Simulation summary

Crystal & Symmetry & System & Theory & Result \\
\hline
Ba2OsP2 & #139 & at 3 GPa & r2SCAN meta-GGA & length of lattice vector a 4.515 Å; unit-cell parameter c 14.22 Å; D_calc 6.037 g/cm3; mean nearest-neighbour distance 2.586 Å; minimum first-shell distance around Os 2.198 Å; longest Os–neighbour distance in the first coordination sphere 2.198 Å \\
RbMgAgTe2 & #119 & - & GGA-PBEsol & length of lattice vector a 4.479 Å; unit-cell parameter c 15.31 Å; D_calc 5.115 g/cm3; mean nearest-neighbour distance 3.027 Å \\
Sr2LaTaO6 & C2/m & -1% biaxial strain in the (001) plane & HSE06 hybrid DFT & length of lattice vector a 10.10 Å; b lattice parameter 5.917 Å; unit-cell parameter c 6.017 Å; D_calc 6.546 g/cm3; mean nearest-neighbour distance 2.139 Å; minimum first-shell distance around La 2.362 Å \\
Cs2Hg2Te3 & #12 & - & HSE06 hybrid DFT & length of lattice vector a 16.09 Å; b lattice parameter 4.776 Å; unit-cell parameter c 9.832 Å; D_calc 5.730 g/cm3; mean nearest-neighbour distance 3.088 Å; interaxial angle β in the conventional cell 126.4 degrees \\